Formula  Symmetry  Functional  Remark  Formation energy referenced to the I-4 phases of Na2CdTiO4 and Li2CdTiO4 [meV per atom]
NaLiCdTiO4  I-4  PBEsol  doubtful: the cell and its end members may not have kept one structure  -1.486